compound & space group & method & total magnetic moment per atom [μ_B/atom] \\
\hline
LaThN₂Br & I4mm, no. 107 & r2SCAN+rVV10 & 0.00 \\